| crystal | space group | method | remark | energy above the convex hull [meV per atom] | calculated density [g cm⁻³] |
|---|---|---|---|---|---|
| ErCsP4O12 | No. 14 | r2SCAN meta-GGA | 4f levels left out | 0.0 | 4.24 |